Computed values

At the r²SCAN+rVV10 level, Y6Ge2Te3S [#12] shows an incompressibility of 72 GPa.
According to r²SCAN+rVV10, Ba3As2 (tribarium diarsenide) [#164] has an incompressibility of 34 GPa.
At the r²SCAN level, Mg4IrPtAl2 [#187] shows an incompressibility of 99 GPa.
At the r²SCAN+rVV10 level, InTeS2 [R-3m] shows an incompressibility of 65 GPa.
According to r²SCAN, Y3SeS2 [#71] has an incompressibility of 94 GPa.
At the r²SCAN level, Ag2Cr3SbS8 [R-3m] shows an incompressibility of 83 GPa.
At the r²SCAN+rVV10 level, Ba2YAg3Bi4 [P-4m2] shows an incompressibility of 46 GPa.
According to r²SCAN, Ca3F7 [#12] has an incompressibility of 64 GPa.